Calculations on a pair of neutral Sb and Ta atoms in vacuum (CM-frame energies, classical scattering off the repulsive wall of the lowest electronic state found) with scalar-relativistic CCSD(T) (remark: not checked against measurements) yield a momentum-transfer cross section (at 100 eV) of 5.66 Å².

With ωB97M-V//ωB97X-D3(BJ), we obtain for loss of F⁺ from gas-phase NiF₂⁺ leaving neutral NiF (remark: not checked against measurements) a dissociation energy at 0 K of 10.17 eV.